crystal  symmetry  system  functional  remark  substitution energy [eV]
Ca₄GeP  No. 123  Sc_Ca center, 1 of 16 replaced  HSE06  doubtful: it includes the strain energy of another functional's geometry  0.6
Hf3VS8  P2/m  Ta substituting for Hf (site 1 of 3), 1 in 6  r²SCAN+D3(BJ)  -  1.8
Au7ZnIn2Sb2  Fmmm  Cu substituting for Au (6-fold site), 1 in 14  vdW-DF2  doubtful: it includes the strain energy of another functional's geometry  0.3
SrZnC2N4  P21/m  Ge substituting for C (site 1 of 2), 1 in 8  r2SCAN  -  3.3
chalcopyrite ZnSnP₂  No. 122  Cu_Sn center, 1 of 8 replaced  r2SCAN  doubtful  2.0
1T-HfTe2  P-3m1  Zn substituting for Hf, 1 in 9  SevenNet-l3i5 (machine-learned potential)  doubtful: it includes the strain energy of another functional's geometry  2.2
Al2C  P63/mmc  Pb substituting for Al, 1 in 36  r²SCAN+SOC  -  3.2
Ti₂InN  No. 194  Cd_In center, 1 of 8 replaced  LDA  doubtful: it includes the strain energy of another functional's geometry  0.2
PbSnSe2  P2/m  P substituting for Se (site 4 of 4), 1 in 16  MS0  doubtful: it includes the strain energy of another functional's geometry  1.0
Sc₆IrTe₂  No. 157  Co_Ir center, 1 of 6 replaced  r2SCAN  -  2.0
Rb2Pt3Se4  Fmmm  Ba substituting for Rb, 1 in 8  PBEsol  -  -0.4
cubic Laves phase NbCo₂  -  La_Nb center, 1 of 8 replaced  r2SCAN  -  1.6
V₄Au₂CN  No. 164  O_C center, 1 of 4 replaced  r2SCAN  -  -1.9
SrCa₂Zn₂  No. 127  Ga_Zn center, 1 of 12 replaced  HSE06  -  -0.4
Ba₅SbP₂  No. 69  As_P center, 1 of 8 replaced  HSE06  doubtful: it includes the strain energy of another functional's geometry  -0.2
In₇AlP₂Sb₆  No. 6  Ti_In center (site 3 of 7), 1 of 14 replaced  PET-OMat-S (machine-learned potential)  -  0.4
Sn₃Si₅  No. 121  Bi_Sn center (site 2 of 2), 1 of 15 replaced  PBEsol  doubtful  1.0
MgHf₂Ni₉  No. 123  Ti_Hf center, 1 of 8 replaced  SCAN+rVV10  doubtful: it includes the strain energy of another functional's geometry  0.2
CdSnZn₂Te₄  No. 82  Ga_Cd center, 1 of 4 replaced  LDA  doubtful: it includes the strain energy of another functional's geometry  0.6
Ra2PbTeO6  Fm-3m  Al substituting for Pb, 1 in 4  PET-MAD-S 1.6+D3(BJ) (machine-learned potential)  -  -1.2
MgHg₂Zn₂Se₅  No. 119  Ca_Mg center, 1 of 5 replaced  PBEsol  -  -0.8
GaAl₃PAs₃  No. 38  Sn_As center (next to 4 Al), 1 of 18 replaced  LDA  doubtful: it includes the strain energy of another functional's geometry  2.5
LaMnAl₁₁  No. 2  Ni_Al center (next to 10 Al), 1 of 22 replaced  r²SCAN+rVV10  -  -1.6
YCuBC  No. 129  Mn_Cu center, 1 of 8 replaced  HSE06  doubtful: a missing or small moment may come from starting with too little spin, or none  1.6